1. monoclinic PtAg3 [C2/m]: r²SCAN+SOC density of states within about 0.2 eV of the Fermi level 0.348 states/eV per atom, mean Fermi velocity 7.940 10⁵ m/s
2. tetragonal ScRhIn5 [P4/mmm]: r²SCAN volume 21.8 Å³ per atom
3. tetragonal TaIr2In [I4/mmm]: r²SCAN volume 16.2 Å³ per atom
4. trigonal Pt3Pd2Cu [P-3m1]: PBEsol volume 14.3 Å³ per atom
5. trigonal Hf3ZrN2S2 [P3m1], cell parameters taken from Hf3ZrC2S2: LAK density of states within about 0.2 eV of the Fermi level 0.413 states/eV per atom
6. orthorhombic WCo2 [Cmcm]: LAK density of states within about 0.2 eV of the Fermi level 0.995 states/eV per atom
7. trigonal Cd4S3Te [P3m1]: r²SCAN density 5.057 g/cm³, mean distance to the nearest neighbour 2.577 Å, lattice constant a 4.274 Å, lattice constant c 13.98 Å, mean distance from the Cd site to its 4 nearest neighbours 2.624 Å
8. tetragonal GaAl2P2As [I-4m2]: PBEsol+D3(BJ) volume 20.8 Å³ per atom
9. cubic Zr2NiAg [Fm-3m]: RPA@r²SCAN formation energy -0.09 eV per atom
10. orthorhombic TiRu3Al2 [Cmmm]: PBEsol bulk modulus 225 GPa
11. rhombohedral Nb2AgC [R-3m]: HSE06 calculated band gap 0.00 eV
12. Rh3Pd3Zn3InGa2 [Cmm2]: optPBE-vdW volume 14.9 Å³ per atom
13. BaSr2CaTe4 [P2/m], +1% biaxial strain in the (100) plane: r²SCAN lowest optical phonon at the zone centre (negative if imaginary) 48.11 cm⁻¹, mean electronic relative permittivity 5.454, long-wavelength refractive index (mean over directions) 2.335
14. trigonal Ba3Au2Zn2As4 [P-3m1]: HSE06 lowest optical phonon at the zone centre (negative if imaginary) 35.11 cm⁻¹
15. Hf2Ru [P-3m1]: optB88-vdW density of states within about 0.2 eV of the Fermi level 1.222 states/eV per atom
16. monoclinic PbCd3TeSSe2 [Cm]: r²SCAN mean electronic relative permittivity 7.184, long-wavelength refractive index (mean over directions) 2.680
17. orthorhombic Sc4Y3N7 [Immm]: HSE06 calculated smallest direct gap 1.255 eV
18. AlB2-type NbB2 [P6/mmm]: PET-MAD-S 1.6 (machine-learned potential) volume 9.3 Å³ per atom
19. Sn2GePb9 [P3m1]: LDA elastic constant C33 68.18 GPa, elastic constant C44 13.39 GPa, Poisson's ratio (Hill average) 0.323, longitudinal speed of sound in a polycrystal 2.604 km/s, transverse speed of sound in a polycrystal 1.331 km/s, elastic Debye temperature 135.7 K
20. GeSi3 [P2/m]: HISS calculated smallest direct gap 1.199 eV
21. tetragonal CsNaMg2As2 [P4mm]: HSE06 calculated smallest direct gap 1.471 eV, hole mass (harmonic mean over directions) 0.586 m_e, shear modulus (Hill average) 11.70 GPa, Young's modulus (Hill average) 29.58 GPa, elastic constant C11 64.45 GPa, elastic constant C12 2.85 GPa
22. monoclinic Sc6N3S2O [C2/m]: SevenNet-l3i5 (machine-learned potential) formation energy -2.08 eV per atom
23. tetragonal perovskite monostrontium ruthenate [I4/mcm], +0.5% equibiaxial strain in (110): PBEsol magnetic moment 0.33 μB per atom; vs measured: unstrained SrRuO3 (perovskite): saturation moment per atom = 0.32 μB (approximate, ground state)
24. LiAuSb2 [C2/m]: optB88-vdW calculated band gap 0.00 eV
25. rhombohedral zinc hexafluorostannate (ZnSnF6) [R-3]: r²SCAN formation energy -2.69 eV per atom
26. orthorhombic HfTaNbC2 [Imm2]: r²SCAN density of states within about 0.2 eV of the Fermi level 0.286 states/eV per atom
27. Ba3SrTa2O9 [P-3m1], +1.2% biaxial strain in the (10-10) plane: HISS (remark: without LO-TO splitting) highest zone-center phonon 865 cm⁻¹
28. monoclinic Cu2CdSiSeTe3 [Cm]: PBEsol formation energy -0.18 eV per atom
29. Na3Cu2AuC6 [C2/m]: PBEsol transverse speed of sound in a polycrystal 2.528 km/s, elastic Debye temperature 324.9 K
30. PbSn3Se3S [Amm2]: SOGGA11 elastic Debye temperature 241.1 K
31. trigonal InAlMo2O8 [P-3m1], +1% equibiaxial strain in (0001): HSE06 calculated smallest direct gap 4.074 eV
32. tetragonal CuGa3As2Te2 [P-4m2], +1% equibiaxial strain in (110): GW (G₀W₀@r²SCAN) calculated band gap 0.61 eV